DFT results

Ir(111) surface with a 1/4 ML (2×2) oxygen overlayer in fcc hollow sites, Si atom (in Cl2Si; bonded to 2 Cl, and to O and Ir of the surface) of reacted Si2Cl6 (split into Cl2Si (on Ir and O), Cl3OSi (with O from the slab, on Ir) and Cl (on Ir)), adsorbed at a surface density of 0.98 × 10¹⁴ per cm² | r2SCAN ΔSCF on r2SCAN+rVV10 geometries (remark: its lab check passed, but had no case like this; other products may be lower) | Si 2p3/2 BE (vs. E_F, one-point calibration to experiment) 101.47 eV
O vacancy near the amorphous HfO2/amorphous SiO2 interface, 0.3 Å into the amorphous HfO2 from interface 1, total charge 0, reaction: the O vacancy + H2 → 2 H on its cations | r2SCAN+rVV10 (remark: one path at one site in one model; the H2 is bound to the site; the reactants have a lower arrangement; not checked against measurements) | initial-state energy on the reaction path, measured from the bare neutral site and isolated H2 0.42 eV
gas-phase ion-pair formation e⁻ + GeMeF2 → GeMeF⁺ + F⁻ + e⁻ | PBE0-D3(BJ)//ωB97X-D3(BJ) (remark: not checked against measurements) | thermochemical threshold E_th(0 K) 9.56 eV
gaseous Hf(NHtBu)(NMe2)3 | PBE0-D3(BJ) | shortest Hf-N bond in the coordination sphere of the central atom 2.032 Å | longest Hf–N coordination distance at the Hf center 2.048 Å | IAO charge on the central Hf 1.37 e | atoms-in-molecules (AIM) charge of the central Hf atom 2.45 e
atomic Cl adsorbed on bare anatase TiO2(001), adsorbate surface density 0.78 × 10¹⁸ m⁻² | r2SCAN+rVV10 (remark: the real surface's reconstruction is left out; a bond of the surface opens) | shortest interfacial Cl-Ti bond, adsorbate Cl to substrate Ti 2.43 Å
hydroxylated α-Al2O3(0001), with 15.3 bridging OH per nm², band of the antisymmetric Si-Cl stretch of Cl bonded to Si (mixed with the skeletal bend at Si bonded to three Cl and O; 2 modes per cell) at the reacting site after the step O-H* + SiCl4 → O-SiCl3* + HCl, 1.4 nm² cell | rev-vdW-DF2 (remark: the product may have lower forms) | mean internuclear distance r of the bonds taking part in the stretch 2.079 Å
gas-phase ion-pair formation e⁻ + ZnCl(OMe) → Zn(OMe)⁺ + Cl⁻ + e⁻ | r2SCAN-D4//ωB97X-D3(BJ) (remark: not checked against measurements) | thermochemical threshold E_th(0 K) 9.34 eV
In-Ga-Zn oxide (amorphous, 1:1:2 metal atomic ratio), O atom (bonded to 1 Ga and 2 Zn; 3.77 Å from the defect) at interstitial H (charge +1; as a hydroxyl; nearest metals Ga at 2.5 Å, Zn at 2.6 Å, Zn at 2.6 Å, Ga at 2.7 Å and In at 2.7 Å) | LAK on r2SCAN geometries (remark: such values missed their lab check; a learned potential made the glass) | ¹⁷O QCC (C_Q) 4.54 MHz
InSb (space group F-43m), intrinsic stacking fault on (111), stretched by 3% perpendicular to the plane, with the work term for that constant stress included | HSE06 on r2SCAN geometries (remark: the cell has little or no gap) | potential energy offset for electrons across the fault, cation-face side minus anion-face side -0.002 eV
surface reaction MoOCl4* + H* → MoOCl3* + HCl* on the Si-terminated Mo3Si(110) surface | rev-vdW-DF2 (remark: this method missed its lab check; the saddle is only one stage's, and another may be higher; DFT didn't follow the whole path) | activation barrier with respect to the separately adsorbed reactants 1.03 eV
polar Pca2₁ phase of ZrO2 with 12.5 cat.% Ta and N on 6.25% of anion sites, fully relaxed, one Zr28Ta4O60N4 SQS, uniform switching through the tetragonal P4_2/nmc structure | LDA (remark: not checked against measurements) | ferroelectric switching barrier 47.0 meV per formula unit | end-point energy difference of the switching path (final minus initial) at fixed dopant arrangement 1.0 meV per formula unit | spontaneous polarization P_s (half the switched charge along c) 57.0 μC cm⁻²
fluorinated (10-10) facet of wurtzite-phase ZnO carrying 11.9 F per square nanometre, ligand transfer F* + HCl → Cl* + HF, which hands Cl to a top Zn atom (originally bonded to 4 F and 1 O), A = 1.34 nm² per surface cell | RPBE//r2SCAN+rVV10 (remark: not checked against measurements; includes a rearrangement after desorption; the surface is metastable, as it has a lower form) | energy to desorb the gaseous product -0.59 eV
gaseous CH2tBu⁺, singlet, rearranged, cation of: neopentyl radical | ωB97X-D3(BJ) | shortest C-C distance 1.463 Å | shortest carbon–hydrogen distance 1.099 Å
twofold-coordinated N with a dangling bond (bonded to two Si) near Si3N4/Al0.25Ga0.75N interfaces on polar Al0.25Ga0.75N faces, 3.4 Å into the amorphous Si3N4 from interface 2, the N face, (000-1), of Al0.25Ga0.75N against Si3N4, Fermi level at the VBM of Al0.25Ga0.75N, against H2 molecules | r2SCAN (remark: one site in one model; not checked against measurements) | E_f from the H-passivated site, q = 0 1.93 eV | E_f from the H-passivated site, q = -1 3.45 eV
hydroxylated m-ZrO2(-111) surface (4.5 bridging OH/nm²), reaction Ru(tmm)(CO)3 → Ru(tmm)(CO)2* + CO (Ru(tmm)(CO)3 = tricarbonyl(trimethylenemethane)ruthenium) at a full inhibitor layer of (dimethylamino)trimethylsilane (bound by SiMe3(NMe2) + H* → SiC3H9* + C2H7N; 3.0 per nm²), less one molecule per cell,, slab cell with a surface area of 1.33 nm² | r2SCAN+rVV10 (remark: an unconfirmed saddle) | length of the reacting Ru–O bond in the transition-state structure 2.82 Å | length of the reacting Ru–C bond in the transition-state structure 2.89 Å
amorphous In-Ga-Zn oxide (In:Ga:Zn = 2:2:1), O atom (bonded to 2 In, 1 Ga and 1 Zn; 3.52 Å from the defect) at interstitial H (charge -1; as a hydroxyl; nearest metals In at 2.6 Å, In at 2.6 Å, In at 2.7 Å, Ga at 2.8 Å and In at 2.8 Å) | LAK on r2SCAN geometries (remark: such values missed their lab check; a learned potential made the glass; it may ionize in a larger cell; metals trap two of the electrons, and in HSE06 such forms are almost never as stable as charge +1) | ¹⁷O QCC (C_Q) 3.40 MHz